Calculated properties

Task: estimate the LAK on r2SCAN geometries result for a Zn atom (neighbours O at 1.90, 1.93, 2.02 and 2.09 Å; nearest metal Zn at 2.88 Å; 2.78 Å from the defect) at interstitial H (charge 0; as H on metal; nearest metals Zn at 1.8 Å, Ga at 2.7 Å, Zn at 2.8 Å, Ga at 3.1 Å and Ga at 3.2 Å) in amorphous InGaZnO4 quenched at 3 K/ps (remark: a learned potential made the glass; this form is never the stable one in HSE06).
Answer: atomic s spin population ρs in the PAW sphere -0.001 electrons, p contribution to the atom's net spin in its projector augmented-wave (PAW) sphere -0.001 electrons and d spin density integrated over the atom's PAW sphere 0.003 electrons